Calculated properties

[HSEsol] Re3Se2Te4 [P-6m2]: net magnetic moment = 0.23 μB/atom
[PBEsol+SOC] FeSeO4 (iron(II) selenate) [Cmcm] (remark: not the ground state): net magnetic moment = 0.61 μB/atom
[r2SCAN] MnO3Ti-II (remark: not the ground state): net magnetic moment = 1.00 μB/atom
[vdW-DF-C09] Co3Mo4NiRh8 [Cm] (remark: doubtful: the run may have ended in a false, metastable or unconverged electronic or spin state): net magnetic moment = 0.03 μB/atom
[PBEsol] CoFe3MnNi [Amm2]: net magnetic moment = 1.80 μB/atom
[PBEsol] V2Fe [I4/mmm]: net magnetic moment = 0.07 μB/atom
[LDA] Rb5RhSeO2 [P4/mmm]: net magnetic moment = 0.22 μB/atom
[PBEsol] Cu3NiPt4 [P4/mmm], +1.5% uniaxial strain parallel to [100]: net magnetic moment = 0.19 μB/atom